First-principles data

Ti$_{4}$B$_{3}$C [Pm$\bar{3}$m] / MS2 (remark: doubtful: it includes the strain energy of another functional's geometry) / formation energy: -0.42 eV per atom
Hf-Zr-In compound Hf$_{3}$Zr$_{2}$In$_{3}$ [Immm] / HSE03 / volume: 22.0 Å³ per atom